Simulation summary

Formula & Symmetry & System & Theory & Remark & Result \\
\hline
Pt$_6$InAl & P4/mmm & - & SevenNet-0 (machine-learned potential) & - & Hill-averaged shear modulus G$_H$ 42.03 GPa; E$_{Hill}$ 118.0 GPa; elastic tensor component C$_{11}$ 245.9 GPa; elastic tensor component C$_{12}$ 192.2 GPa; elastic tensor component C$_{13}$ 180.7 GPa; elastic tensor component C$_{33}$ 241.3 GPa \\
SrPbAlTaO6 & F-43m & - & DSH & - & theoretical band-gap energy 5.29 eV \\
TiV2C2 & R-3m & - & SevenNet-l3i5 (machine-learned potential) & - & elastic tensor component C$_{44}$ 86.34 GPa; Voigt-Reuss-Hill Poisson ratio ν$_{VRH}$ 0.229; polycrystalline longitudinal sound velocity 7.133 km/s; isotropic aggregate V$_S$ 4.230 km/s; Debye temperature Θ$_D$ from the average sound velocity 630.0 K \\
CB$_4$Cl$_6$O & R3m & - & HSE06+D3(BJ) & without LO-TO splitting & highest Γ-point phonon frequency 2255 cm-1 \\
Mg$_2$CdZnS$_4$ & R3m & - & DFT (r2SCAN) & - & ΔE$_f$ -1.19 eV atom⁻¹ \\
Cs$_2$TeBr$_4$I$_2$ & I4/mmm & - & DFT (PBEsol) & - & V/N 38.5 A^3/atom \\
Ba$_2$CuAgN & P4/mmm & - & hybrid DFT (HSE06) & without LO-TO splitting & highest Γ-point phonon frequency 572 cm-1 \\
Sn$_2$SeS$_3$ & R-3m & +2.4% biaxial strain in the (0001) plane & DFT (PBEsol) & - & E(ε) − E(0) 7.075 meV/atom; mean in-plane stress σ$_∥$ (positive = tensile) 1.885 GPa \\
ZrSn$_3$Te$_5$Se$_3$ & P1 & - & hybrid DFT (HSE06) & doubtful: it includes the strain energy of another functional's geometry & ΔE$_f$ -0.37 eV atom⁻¹ \\
KLiZnSe$_2$ & I-4m2 & - & DFT (PBEsol) & - & static k value 11.3 \\
HgZnSe$_2$ & P-4m2 & - & TASK & - & harmonic mean of the directional hole effective masses 0.212 m_e \\
TaVRu2 & P4/mmm & - & DFT (LDA) & - & ΔE$_f$ -0.19 eV atom⁻¹ \\
AlAu2Cu9 & P-3m1 & - & WC & doubtful: it includes the strain energy of another functional's geometry & ΔE$_f$ -0.06 eV atom⁻¹ \\
MgAl$_2$TiO$_6$ & R-3 & - & DFT (PBEsol) & - & Hill-averaged shear modulus G$_H$ 83.39 GPa; E$_{Hill}$ 208.9 GPa; elastic tensor component C$_{11}$ 383.1 GPa; elastic tensor component C$_{12}$ 113.4 GPa; elastic tensor component C$_{13}$ 48.75 GPa \\
SrZnGa$_2$Sn & Imm2 & - & DFT (r2SCAN) & - & electron-phonon resistivity at 300 K 33.3 μΩ-cm \\
Mg$_2$CdIr$_9$ & Imm2 & - & DFT (LDA) & doubtful: it includes the strain energy of another functional's geometry & MgIr$_3$–CdIr$_3$ mixing energy (Imm2 endmembers as reference) -6.527 meV/atom \\